Formula & Space group & Case & Theory & Remark & Highest Γ-point phonon frequency [1/cm] \\
\hline
monoclinic Ag$_{3}$PdNi & P2/m, monoclinic & P = 16 GPa & EAM (force field) & without LO-TO splitting & 265 \\
tetragonal ZnGa$_{2}$SnN$_{4}$ & I$\bar{4}$, tetragonal & - & MACE-MPA-0+D3(BJ) (machine-learned potential) & without LO-TO splitting & 644 \\
monoclinic Tl$_{2}$SnMg$_{2}$Te$_{4}$ & C2/m, monoclinic & - & r2SCAN meta-GGA & without LO-TO splitting & 277 \\
rhombohedral Rb$_{3}$WO$_{3}$F$_{3}$ & R3, rhombohedral & sheared by +1.5% between the [1$\bar{1}$00] and [11$\bar{2}$0] axes & r2SCAN meta-GGA & without LO-TO splitting & 919 \\
SrIrGe2 & R-3m & +2.25% biaxial strain in the (0001) plane, other dimensions held & DFT (PBEsol) & without LO-TO splitting & 179 \\
monoclinic GaAl$_{3}$P$_{3}$As & Pm, monoclinic & - & GFN1-xTB (tight binding) & without LO-TO splitting & 391 \\
orthorhombic SrYAgSe$_{3}$ & Cmcm, orthorhombic & - & DFT (PBEsol) & without LO-TO splitting & 193 \\
trigonal SnGe & P3m1, trigonal & - & r2SCAN meta-GGA & without LO-TO splitting & 254 \\
trigonal AgCuF$_{6}$ & P312, trigonal & - & r2SCAN meta-GGA & without LO-TO splitting & 489 \\
cubic Rh$_{3}$Sn & Pm$\bar{3}$m, cubic & - & SevenNet-0 (machine-learned potential) & without LO-TO splitting & 168 \\
monoclinic BaAgI$_{2}$Br & C2, monoclinic & - & DFT (PBEsol) & without LO-TO splitting & 147 \\
orthorhombic InGaS$_{2}$ & Pmn2$_{1}$, orthorhombic & - & DFT (PBEsol) & doubtful: it relaxed to a cell whose proportions differ from the given one's by over 8%; without LO-TO splitting & 354 \\